We ran PBEsol on r2SCAN geometries on Ti-site Ge at the energy barrier top for 1/3[-12-10] shear on (10-10) in hexagonal titanium (Ti) (space group #194) (remark: not checked against measurements) and found that its segregation energy at the site closest to the fault plane (negative = bound) is 0.420 eV and its ΔE_seg (most favorable site near the fault, negative = segregation favored) is -0.151 eV.
When Mo_Pt at the (111) CTB in cubic platinum (Pt) (space group #225) is calculated with r²SCAN (remark: not checked against measurements; the reference site may not be converged), the segregation energy at the site closest to the fault plane (negative = bound) is -0.065 eV.
We ran RPBE on r2SCAN geometries on substitutional La solute on the Re site at the (0001) deformation fault (I2) in hexagonal rhenium (Re) (space group #194) (remark: not checked against measurements; the reference site may not be converged) and found that its segregation energy at the site closest to the fault plane (negative = bound) is -0.481 eV.
When substitutional Ag at a top-layer Al site of the Al-terminated NiAl(100) surface is calculated with r2SCAN+rVV10 on rescaled rev-vdW-DF2 geometries (remark: the same calculation in rev-vdW-DF2 missed its lab check on pure metals), the segregation energy relative to the equivalent site 5.7 Å below the surface (negative if this site is favored) is -1.80 eV.